{"compound": "As substituting for Si at the Σ19 (331)[1-10] symmetric tilt grain boundary in diamond-cubic Si", "system": "charge state q = +1, one solute per 0.97 nm² of boundary", "method": "PBEsol", "remark": "not checked against measurements; no finite-size charge correction", "solute segregation energy to the lowest-energy site from a substitutional site in bulk Si (negative if bound) [eV]": -0.14}